Simulation summary

r2SCAN+rVV10 gives Y-doped tetragonal (P42/nmc) HfO2 with Y on 6.25% of cation sites and compensating vacancies on 1.56% of O sites (clamped to the polar phase's (111) plane at 0% biaxial strain, in its own lowest orientation, one quasi-random Hf30Y2O63 cell) (remark: not checked against measurements; the tetragonal cell is distorted, and is tetragonal only on average) a shortest axis of the pseudocubic unit cell of 5.070 angstrom, an intermediate-length cell edge in the pseudocubic setting of 5.079 angstrom and a longest pseudocubic lattice parameter of 5.166 angstrom.
DFT-PBEsol gives antipolar orthorhombic (Pbca) ZrO2 doped with 6.25 cat.% Y, charge-compensated by oxygen vacancies on 1.56% of the O sites (clamped to the polar phase's (111) plane at -1% biaxial strain, in its own lowest orientation, one quasi-random Zr30Y2O63 cell) (remark: not checked against measurements) a shortest axis of the pseudocubic unit cell of 5.024 angstrom, an intermediate-length cell edge in the pseudocubic setting of 5.085 angstrom and a longest pseudocubic lattice parameter of 5.238 angstrom.